Relaxed structures from a DFT study of Al3Sc (Pm-3m); L12 structure, in shear on (001) along [110]

They can include metastable forms, forms that only their symmetry keeps from distorting, and reference structures, such as a clean host or a free molecule. Many lattices were held, and may come from another functional.

The crystal (Al3Sc), relaxed in r2SCAN with its shear strain held at 1.4% and its other strains free:
{"group": "C2/m", "cell": {"a": 5.774, "b": 5.774, "c": 4.084, "beta": 90.8}, "sites": [["Al", "2b", 0, 0.5, 0], ["Al", "4f", 0.25, 0.25, 0.5], ["Sc", "2a", 0, 0, 0]]}

The crystal (Al3Sc), relaxed in r2SCAN with its shear strain held at 3.5% and its other strains free:
{"group": "C2/m", "cell": {"a": 5.774, "b": 5.776, "c": 4.09, "beta": 92.0}, "sites": [["Al", "2b", 0, 0.5, 0], ["Al", "4f", 0.25, 0.25, 0.5], ["Sc", "2a", 0, 0, 0]]}

The crystal (Al3Sc), relaxed in r2SCAN with its shear strain held at 7% and its other strains free:
{"group": "C2/m", "cell": {"a": 5.771, "b": 5.782, "c": 4.111, "beta": 93.99}, "sites": [["Al", "2b", 0, 0.5, 0], ["Al", "4f", 0.25, 0.25, 0.5], ["Sc", "2a", 0, 0, 0]]}

The crystal (Al3Sc), relaxed in r2SCAN with its shear strain held at 10.5% and its other strains free:
{"group": "C2/m", "cell": {"a": 5.766, "b": 5.786, "c": 4.151, "beta": 95.93}, "sites": [["Al", "2b", 0, 0.5, 0], ["Al", "4f", 0.25, 0.25, 0.5], ["Sc", "2a", 0, 0, 0]]}

The crystal (Al3Sc), relaxed in r2SCAN with its shear strain held at 14% and its other strains free:
{"group": "C2/m", "cell": {"a": 5.755, "b": 5.786, "c": 4.213, "beta": 97.8}, "sites": [["Al", "2b", 0, 0.5, 0], ["Al", "4f", 0.25, 0.25, 0.5], ["Sc", "2a", 0, 0, 0]]}

The crystal (Al3Sc), relaxed in r2SCAN with its shear strain held at 17.5% and its other strains free:
{"group": "C2/m", "cell": {"a": 5.73, "b": 5.774, "c": 4.309, "beta": 99.54}, "sites": [["Al", "2b", 0, 0.5, 0], ["Al", "4f", 0.25, 0.25, 0.5], ["Sc", "2a", 0, 0, 0]]}

The crystal (Al3Sc), relaxed in r2SCAN with its shear strain held at 21% and its other strains free:
{"group": "C2/m", "cell": {"a": 5.722, "b": 5.764, "c": 4.399, "beta": 101.24}, "sites": [["Al", "2b", 0, 0.5, 0], ["Al", "4f", 0.25, 0.25, 0.5], ["Sc", "2a", 0, 0, 0]]}

The crystal (Al3Sc), relaxed in r2SCAN with its shear strain held at 24.5% and its other strains free:
{"group": "C2/m", "cell": {"a": 5.72, "b": 5.758, "c": 4.486, "beta": 102.88}, "sites": [["Al", "2b", 0, 0.5, 0], ["Al", "4f", 0.25, 0.25, 0.5], ["Sc", "2a", 0, 0, 0]]}

The crystal (Al3Sc), relaxed in r2SCAN with its shear strain held at 31.5% and its other strains free:
{"group": "C2/m", "cell": {"a": 5.718, "b": 5.735, "c": 4.684, "beta": 105.94}, "sites": [["Al", "2b", 0, 0.5, 0], ["Al", "4f", 0.25, 0.25, 0.5], ["Sc", "2a", 0, 0, 0]]}

The crystal (Al3Sc), relaxed in r2SCAN with its shear strain held at 35% and its other strains free:
{"group": "C2/m", "cell": {"a": 5.716, "b": 5.715, "c": 4.797, "beta": 107.33}, "sites": [["Al", "2b", 0, 0.5, 0], ["Al", "4f", 0.25, 0.25, 0.5], ["Sc", "2a", 0, 0, 0]]}

The crystal (Al3Sc), relaxed in r2SCAN with its shear strain held at 28% and its other strains free:
{"group": "C2/m", "cell": {"a": 5.719, "b": 5.75, "c": 4.58, "beta": 104.45}, "sites": [["Al", "2b", 0, 0.5, 0], ["Al", "4f", 0.25, 0.25, 0.5], ["Sc", "2a", 0, 0, 0]]}

The crystal (Al3Sc), relaxed in PBEsol with its shear strain held at 1.4% and its other strains free:
{"group": "C2/m", "cell": {"a": 5.76, "b": 5.76, "c": 4.074, "beta": 90.8}, "sites": [["Al", "2b", 0, 0.5, 0], ["Al", "4f", 0.25, 0.25, 0.5], ["Sc", "2a", 0, 0, 0]]}

The crystal (Al3Sc), relaxed in PBEsol with its shear strain held at 3.5% and its other strains free:
{"group": "C2/m", "cell": {"a": 5.76, "b": 5.762, "c": 4.08, "beta": 92.0}, "sites": [["Al", "2b", 0, 0.5, 0], ["Al", "4f", 0.25, 0.25, 0.5], ["Sc", "2a", 0, 0, 0]]}

The crystal (Al3Sc), relaxed in PBEsol with its shear strain held at 7% and its other strains free:
{"group": "C2/m", "cell": {"a": 5.757, "b": 5.769, "c": 4.101, "beta": 93.99}, "sites": [["Al", "2b", 0, 0.5, 0], ["Al", "4f", 0.25, 0.25, 0.5], ["Sc", "2a", 0, 0, 0]]}

The crystal (Al3Sc), relaxed in PBEsol with its shear strain held at 10.5% and its other strains free:
{"group": "C2/m", "cell": {"a": 5.75, "b": 5.774, "c": 4.142, "beta": 95.93}, "sites": [["Al", "2b", 0, 0.5, 0], ["Al", "4f", 0.25, 0.25, 0.5], ["Sc", "2a", 0, 0, 0]]}

The crystal (Al3Sc), relaxed in PBEsol with its shear strain held at 14% and its other strains free:
{"group": "C2/m", "cell": {"a": 5.738, "b": 5.775, "c": 4.203, "beta": 97.8}, "sites": [["Al", "2b", 0, 0.5, 0], ["Al", "4f", 0.25, 0.25, 0.5], ["Sc", "2a", 0, 0, 0]]}

The crystal (Al3Sc), relaxed in PBEsol with its shear strain held at 17.5% and its other strains free:
{"group": "C2/m", "cell": {"a": 5.714, "b": 5.762, "c": 4.299, "beta": 99.54}, "sites": [["Al", "2b", 0, 0.5, 0], ["Al", "4f", 0.25, 0.25, 0.5], ["Sc", "2a", 0, 0, 0]]}

The crystal (Al3Sc), relaxed in PBEsol with its shear strain held at 21% and its other strains free:
{"group": "C2/m", "cell": {"a": 5.703, "b": 5.75, "c": 4.393, "beta": 101.23}, "sites": [["Al", "2b", 0, 0.5, 0], ["Al", "4f", 0.25, 0.25, 0.5], ["Sc", "2a", 0, 0, 0]]}

The crystal (Al3Sc), relaxed in PBEsol with its shear strain held at 24.5% and its other strains free:
{"group": "C2/m", "cell": {"a": 5.698, "b": 5.743, "c": 4.482, "beta": 102.86}, "sites": [["Al", "2b", 0, 0.5, 0], ["Al", "4f", 0.25, 0.25, 0.5], ["Sc", "2a", 0, 0, 0]]}

The crystal (Al3Sc), relaxed in PBEsol with its shear strain held at 31.5% and its other strains free:
{"group": "C2/m", "cell": {"a": 5.689, "b": 5.718, "c": 4.683, "beta": 105.9}, "sites": [["Al", "2b", 0, 0.5, 0], ["Al", "4f", 0.25, 0.25, 0.5], ["Sc", "2a", 0, 0, 0]]}

The crystal (Al3Sc), relaxed in PBEsol with its shear strain held at 35% and its other strains free:
{"group": "C2/m", "cell": {"a": 5.684, "b": 5.696, "c": 4.797, "beta": 107.28}, "sites": [["Al", "2b", 0, 0.5, 0], ["Al", "4f", 0.25, 0.25, 0.5], ["Sc", "2a", 0, 0, 0]]}

The crystal (Al3Sc), relaxed in PBEsol with its shear strain held at 28% and its other strains free:
{"group": "C2/m", "cell": {"a": 5.694, "b": 5.734, "c": 4.578, "beta": 104.42}, "sites": [["Al", "2b", 0, 0.5, 0], ["Al", "4f", 0.25, 0.25, 0.5], ["Sc", "2a", 0, 0, 0]]}

The crystal (Al3Sc), relaxed in RPBE with its shear strain held at 1.4% and its other strains free:
{"group": "C2/m", "cell": {"a": 5.849, "b": 5.849, "c": 4.137, "beta": 90.8}, "sites": [["Al", "2b", 0, 0.5, 0], ["Al", "4f", 0.25, 0.25, 0.5], ["Sc", "2a", 0, 0, 0]]}

The crystal (Al3Sc), relaxed in RPBE with its shear strain held at 3.5% and its other strains free:
{"group": "C2/m", "cell": {"a": 5.849, "b": 5.852, "c": 4.143, "beta": 92.0}, "sites": [["Al", "2b", 0, 0.5, 0], ["Al", "4f", 0.25, 0.25, 0.5], ["Sc", "2a", 0, 0, 0]]}

The crystal (Al3Sc), relaxed in RPBE with its shear strain held at 7% and its other strains free:
{"group": "C2/m", "cell": {"a": 5.847, "b": 5.859, "c": 4.164, "beta": 93.99}, "sites": [["Al", "2b", 0, 0.5, 0], ["Al", "4f", 0.25, 0.25, 0.5], ["Sc", "2a", 0, 0, 0]]}

The crystal (Al3Sc), relaxed in RPBE with its shear strain held at 10.5% and its other strains free:
{"group": "C2/m", "cell": {"a": 5.843, "b": 5.865, "c": 4.205, "beta": 95.93}, "sites": [["Al", "2b", 0, 0.5, 0], ["Al", "4f", 0.25, 0.25, 0.5], ["Sc", "2a", 0, 0, 0]]}

The crystal (Al3Sc), relaxed in RPBE with its shear strain held at 14% and its other strains free:
{"group": "C2/m", "cell": {"a": 5.832, "b": 5.863, "c": 4.272, "beta": 97.79}, "sites": [["Al", "2b", 0, 0.5, 0], ["Al", "4f", 0.25, 0.25, 0.5], ["Sc", "2a", 0, 0, 0]]}

The crystal (Al3Sc), relaxed in RPBE with its shear strain held at 17.5% and its other strains free:
{"group": "C2/m", "cell": {"a": 5.812, "b": 5.848, "c": 4.372, "beta": 99.53}, "sites": [["Al", "2b", 0, 0.5, 0], ["Al", "4f", 0.25, 0.25, 0.5], ["Sc", "2a", 0, 0, 0]]}

The crystal (Al3Sc), relaxed in RPBE with its shear strain held at 21% and its other strains free:
{"group": "C2/m", "cell": {"a": 5.807, "b": 5.838, "c": 4.459, "beta": 101.23}, "sites": [["Al", "2b", 0, 0.5, 0], ["Al", "4f", 0.25, 0.25, 0.5], ["Sc", "2a", 0, 0, 0]]}

The crystal (Al3Sc), relaxed in RPBE with its shear strain held at 24.5% and its other strains free:
{"group": "C2/m", "cell": {"a": 5.807, "b": 5.833, "c": 4.546, "beta": 102.88}, "sites": [["Al", "2b", 0, 0.5, 0], ["Al", "4f", 0.25, 0.25, 0.5], ["Sc", "2a", 0, 0, 0]]}

The crystal (Al3Sc), relaxed in RPBE with its shear strain held at 31.5% and its other strains free:
{"group": "C2/m", "cell": {"a": 5.806, "b": 5.808, "c": 4.746, "beta": 105.93}, "sites": [["Al", "2b", 0, 0.5, 0], ["Al", "4f", 0.25, 0.25, 0.5], ["Sc", "2a", 0, 0, 0]]}

The crystal (Al3Sc), relaxed in RPBE with its shear strain held at 35% and its other strains free:
{"group": "C2/m", "cell": {"a": 5.805, "b": 5.784, "c": 4.862, "beta": 107.32}, "sites": [["Al", "2b", 0, 0.5, 0], ["Al", "4f", 0.25, 0.25, 0.5], ["Sc", "2a", 0, 0, 0]]}

The crystal (Al3Sc), relaxed in RPBE with its shear strain held at 28% and its other strains free:
{"group": "C2/m", "cell": {"a": 5.807, "b": 5.825, "c": 4.64, "beta": 104.45}, "sites": [["Al", "2b", 0, 0.5, 0], ["Al", "4f", 0.25, 0.25, 0.5], ["Sc", "2a", 0, 0, 0]]}
